When Ru (Fm-3m) (in tension along [210], other stresses relaxed) is calculated with DFT-r2SCAN (remark: past the first instability in r2SCAN), the interatomic distance for the most elongated Ru–Ru neighbor pair under 7.5% tensile strain is 2.839 Å, the interatomic distance for the most elongated Ru–Ru neighbor pair under 10% tensile strain is 2.897 Å, the interatomic distance for the most elongated Ru–Ru neighbor pair under 12.5% tensile strain is 2.956 Å, the interatomic distance for the most elongated Ru–Ru neighbor pair under 15% tensile strain is 3.018 Å, the interatomic distance for the most elongated Ru–Ru neighbor pair under 16.1% tensile strain is 3.047 Å and the interatomic distance for the most elongated Ru–Ru neighbor pair under 17.5% tensile strain is 3.083 Å. When the recoil ejection of HfBr from the surface of initially bare monoclinic HfO2(-111), then modified (O replaced by 2 Br: 3.1 per nm²) (kick along the outward normal to the group HfBr as a whole with ligands that it shared with its neighbours, which has 4 Hf-O, 1 Hf-Br and 1 Br-Hf bonds to the surface and whose Hf lies 2.50 Å below the highest atom, 1.31 nm² cell at 0 K) is calculated with DFT-r2SCAN (remark: not checked against measurements), the frozen-fragment dissociation energy for loss of neutral HfBr is 19.39 eV. We ran DFT-PBEsol on a random distribution of Mn on the Mo sublattice of Mo (Im$\bar{3}$m) (12.0 per 100 lattice sites, begun with parallel moments) (remark: from only two cells) and found that its crystallographic density D$_{x}$ is 10.2 g cm⁻³ and its volume change relative to the perfect crystal with the same number of lattice sites (uncertainty at least 0.5 percentage points) is -2.9 %. When an ordered monolayer of the phosphonic acid C11H26NO3P (R-PO(OH)2 → RPO3H* + H*, R = 11-aminoundecyl, H* on a surface anion) on bare rutile SnO2(110) (3.11 molecules per nm², 2 per cell) is calculated with rev-vdW-DF2 (remark: this kind of calculation missed its lab check; sensitive to the slab's thickness; such changes were mostly too negative; a proton has passed between the heads, so the equation gives their average form), the surface-dipole contribution to the work function change on coating (vacuum-level step, no band bending) is -1.36 eV. We ran r2SCAN+rVV10 on polar orthorhombic (Pca21) ZrO$_{2}$ with Ti on 12.5% of the cation sites (clamped to the polar phase's (001) plane at +2% biaxial strain, in its own lowest orientation, one quasi-random Zr28Ti4O64 cell) and found that its effective coordination of Ti atoms is 5.5, its mean bond length of titanium atoms is 1.974 Å, its effective coordination of Zr atoms is 6.4, its mean bond length of zirconium atoms is 2.136 Å, its effective coordination of O atoms is 3.1 and its mean bond length of oxygen atoms is 2.111 Å. We ran r2SCAN-D4/SMD//B3LYP-D4 with no outer waters on the aqueous conversion of [La(C4H5O6)(H2O)7]²⁺ (square antiprismatic, singlet, ligand bound by 1 carboxyl O, protonated at alcohol O ×2 and carboxyl O) to [La(C4H5O6)(H2O)5]²⁺ (square antiprismatic, singlet, ligand bound by 2 alcohol OH and 1 carboxyl O, protonated at carboxyl O and coordinated alcohol O ×2) (balanced by liquid water; ligand, in any protonation state: L-tartrate) (remark: not checked against measurements) and found that its standard ΔG at 25 °C is 6.7 kJ mol⁻¹. When free-standing 2H-MoTe$_{2}$ monolayer with W at the Te site is calculated with DFT-HSE06 (remark: such sites, shapes and spins missed their lab check), the net spin polarization N_↑ − N_↓ in the 0 charge state is 0.0 μB, the shortest W–Mo bond length, charge state 0 is 2.44 Å, the W Bader charge, charge state 0 is 0.37 e, the net spin polarization N_↑ − N_↓ in the -1 charge state is 1 μB, the shortest W–Mo bond length, charge state -1 is 2.44 Å and the W Bader charge, charge state -1 is 0.30 e. We ran r2SCAN on HSE06 geometries on a P$_\text{Si}$ center in zircon (ZrSiO$_{4}$) (charge -2, spin 1/2, about C1 symmetry) (remark: this charge is never the stable one) and found that its integrated spin density summed over all O sites is 0.36 electrons, its integrated spin density summed over all P sites is 0.48 electrons, its integrated spin density summed over all Si sites is 0.04 electrons and its integrated spin density summed over all Zr sites is 0.12 electrons. When an O atom (bonded to 1 In and 2 Ga; 2.71 Å from the defect) at an O vacancy (charge +2; the missing O was bonded to 1 In and 2 Ga; nearest metals Ga at 2.6 Å, In at 2.6 Å, Ga at 2.8 Å, Ga at 3.0 Å and Ga at 3.2 Å) in amorphous In-Ga-Zn-O (In:Ga:Zn = 1:4:1) is calculated with LAK on r2SCAN geometries (remark: such values missed their lab check; a learned potential made the glass), the ¹⁷O quadrupolar coupling constant C_Q is 5.40 MHz. When the band of the wag of SiH2 bonded to two Ge (one mode per cell) at the reacting site before the step SiH2* → Si* + H2(g) (bridging the two atoms of one dimer (Ge and Ge)) on otherwise H-covered Si(001)-2×1, with its top layer of Ge (2.4 nm² cell) is calculated with DFT-PBEsol (remark: not checked against measurements), the I$_{IR}$ per cell (E ⊥ surface) is 0.0 km/mol. When the reaction Al(CH3)2Cl* → Al(CH3)Cl* + CH3* on Al-terminated RuAl(100) precovered with 1.9 chd per nm² (1.61 nm² cell, chd: 1,3-cyclohexadiene) is calculated with rev-vdW-DF2, the d(Al–C) at the transition state for the bond being cleaved is 3.52 Å, the magnitude of the imaginary frequency at the transition state in the rigid-slab approximation is 195 cm⁻¹, the q$_{ads}$(TS), net Bader charge is -0.45 e and the E$_{ZPE}$(TS) − E$_{ZPE}$(IS) is -0.05 eV. We ran r2SCAN on HSE06 geometries on the B$_\text{Mg}$–Li$_\text{Mg}$ complex in rock-salt MgO (charge -1, spin 1/2, about Cs symmetry, nucleus: O with 5 Mg at 1.96 to 2.05 Å, 2.8 Å from the atom with the most spin, mean of 2 alike) (remark: in a test radical the isotropic part was over 25% off the all-electron value) and found that its isotropic ¹⁷O hyperfine constant A$_{iso}$ is -41.9 MHz and its A$_{dip}$(¹⁷O) (A∥ = A$_{iso}$ + 2A_dip) is -4.38 MHz.